* CuY2S3 (P-3m1, No. 164): SevenNet-l3i5 (machine-learned potential) heat of formation -1.49 eV per atom
* ZrPdIn2 (P4/mmm, No. 123): PBEsol+SOC heat of formation -0.48 eV per atom
* Zn3AsBr3 (Pm, No. 6): WC heat of formation -0.67 eV per atom
* pyrite-type GeO2: RPA@r2SCAN heat of formation -1.65 eV per atom; vs expt.: GeO2 (phase not stated): formation enthalpy -1.937 eV/atom
* Zr4Cr (R-3m, No. 166): DFT (LDA) (remark: doubtful: it includes the strain energy of another functional's geometry) heat of formation 0.15 eV per atom
* HfZrGa (P63/mmc, No. 194): r2SCAN+rVV10 heat of formation -0.45 eV per atom
* K2TlAsCl6 (R3): optB88-vdW heat of formation -1.49 eV per atom
* Ni2B (P-62m, No. 189): N12 heat of formation -0.38 eV per atom; vs expt.: Ni2B (tetragonal, I4/mcm): formation enthalpy -63.8 kJ/mol (298 K)
* Mg2CdHgZnTe5 (Cm, No. 8): DFT-PBEsol heat of formation -0.50 eV per atom
* LaSi2Al2 (I4/mmm, No. 139): DFT (LDA) (remark: doubtful: it includes the strain energy of another functional's geometry) heat of formation -0.42 eV per atom
* TiAuZn (P63/mmc, No. 194): MS2 (remark: doubtful: it includes the strain energy of another functional's geometry) heat of formation -0.37 eV per atom
* InBiCl6 (P312, No. 149): PET-MAD-S 1.6+D3(BJ) (machine-learned potential) heat of formation -1.32 eV per atom
* PtNi2Ga (P4/mmm, No. 123): DFT-HSE06 heat of formation -0.54 eV per atom
* TiW2Sb (P42/mmc, No. 131): optB88-vdW (remark: doubtful: it includes the strain energy of another functional's geometry) heat of formation 0.10 eV per atom
* Rb2YScSe4 (P2/m, No. 10): DFT-PBEsol heat of formation -1.68 eV per atom
* RhPt2Pd (P4/mmm): DFT-HSE06 heat of formation -0.03 eV per atom
* CdPb2HgSTe3 (Pm, No. 6): PET-OMAD-S (machine-learned potential) heat of formation -0.24 eV per atom
* TaPtIn (F-43m): DFT-r2SCAN heat of formation -0.51 eV per atom
* BaPt3O6 (Cmmm, No. 65): DFT-PBEsol heat of formation -1.03 eV per atom
* BaVN3 (Cmcm): DFT (LDA) (remark: doubtful: it includes the strain energy of another functional's geometry) heat of formation -1.15 eV per atom
* MgZnHfTiN4 (P2/m, No. 10): DFT-HSE06 heat of formation -1.18 eV per atom
* ScSbO4 (P21/c): DFT-PBEsol heat of formation -2.44 eV per atom
* HfSn2 (Cmcm): DFT-HSE06 heat of formation -0.25 eV per atom
* WVSi2 (P4mm, No. 99): RPA@r2SCAN heat of formation -0.27 eV per atom
* Na3PO4 (I-42m, No. 121): DFT-PBEsol heat of formation -2.19 eV per atom; vs expt.: Na3PO4 (P-421c): formation enthalpy -1917.4 kJ/mol (298 K)
* CsGaS2-mC16: MACE-MPA-0 (machine-learned potential) heat of formation -1.08 eV per atom
* BaS3 (Aea2): PET-OMAD-S (machine-learned potential) heat of formation -1.10 eV per atom
* MgZnCdGe3As6 (P1, No. 1): MS1 (remark: doubtful: it includes the strain energy of another functional's geometry) heat of formation -0.14 eV per atom
* PdPt3S4 (C2/m, No. 12): SOGGA heat of formation -0.16 eV per atom
* LuScTe (P4/nmm, No. 129): MACE-MPA-0 (machine-learned potential) heat of formation -0.82 eV per atom
* ScIr2In (Fm-3m, No. 225): PET-OMAD-S (machine-learned potential) heat of formation -0.62 eV per atom
* TiCo4Al3 (I4/mmm, No. 139): DFT-PBEsol heat of formation -0.62 eV per atom